Within r2SCAN meta-GGA, Sc2MgS3 [I4/mmm, tetragonal] is found to have a formation energy of -1.94 eV/atom. Within HSE06 hybrid DFT, NaAl5Ti2O12 [Pbam] is found to have a formation energy of -3.09 eV/atom. CaAg2Ga [Pnma] was studied in r2SCAN meta-GGA, where its formation energy equals -0.33 eV/atom. RhSbS [P213] was studied in r2SCAN+D4, where its formation energy equals -0.70 eV/atom. Within r2SCAN meta-GGA, NaSrCu [Cmcm] is found to have a formation energy of -0.02 eV/atom. PtNiF6 [R-3, rhombohedral] was studied in r2SCAN meta-GGA, where its formation energy equals -1.83 eV/atom. Co2BaGe2 [I4/mmm, tetragonal] was studied in r2SCAN meta-GGA, where its formation energy equals -0.33 eV/atom. Ba(O2)3 [C2/c] was studied in r2SCAN meta-GGA, where its formation energy equals -0.83 eV/atom. Ti2LiS4 [C2/m, monoclinic] was studied in r2SCAN+rVV10, where its formation energy equals -1.62 eV/atom. HgAg2GeSe4 [I-42m, tetragonal] was studied in HSE06 hybrid DFT, where its formation energy equals -0.30 eV/atom. Bi2OSe2 [P4/nmm, tetragonal] was studied in vdW-DF-cx, where its formation energy equals -0.68 eV/atom. Within r2SCAN+rVV10, LiAlAs2O7 [C2] is found to have a formation energy of -2.03 eV/atom. ordered Mg0.25Zn0.75Se [I-42m, tetragonal] was studied in r2SCAN+rVV10, where its formation energy equals -0.97 eV/atom. Ca2NiO6H6 [P21/c, monoclinic] was studied in r2SCAN+U, where its formation energy equals -1.77 eV/atom. AlCdSbTe [R3m, rhombohedral] was studied in HSE06 hybrid DFT, where its formation energy equals -0.42 eV/atom. Within r2SCAN meta-GGA, Ti8C2N3 [R-3m, rhombohedral] is found to have a formation energy of -1.31 eV/atom. Sb2TeSe2 [R-3m, rhombohedral] was studied in HSE06+D3, where its formation energy equals -0.19 eV/atom. Al2CoSi2 [C2/m, monoclinic] was studied in r2SCAN meta-GGA, where its formation energy equals -0.21 eV/atom. Within r2SCAN meta-GGA, RuHfGe [P-62m, hexagonal] is found to have a formation energy of -0.79 eV/atom. GaCdSbS [Pmn21, orthorhombic] was studied in r2SCAN+rVV10, where its formation energy equals -0.48 eV/atom. Within r2SCAN meta-GGA, Rh2Si [Pnma, orthorhombic] is found to have a formation energy of -0.75 eV/atom. Ga16Pd3Y4 [P4/mmm, tetragonal] was studied in r2SCAN meta-GGA, where its formation energy equals -0.61 eV/atom. Within r2SCAN meta-GGA, L12 Au3Li is found to have a formation energy of -0.37 eV/atom. Sn2Ir2Ca3 [Pbcm, orthorhombic] was studied in r2SCAN+rVV10, where its formation energy equals -0.68 eV/atom.